LiHf₂ZrN₄ (P4/mmm, No. 123)
functional: r²SCAN
bulk modulus: 251 GPa

K₃WN₃ (Cmcm, No. 63)
functional: r²SCAN
bulk modulus: 54 GPa